| crystal | symmetry | method | bulk modulus B0 [GPa] |
|---|---|---|---|
| BaCaHg2Bi4 | Imma, orthorhombic | PET-OMAD-S (machine-learned potential) | 39 |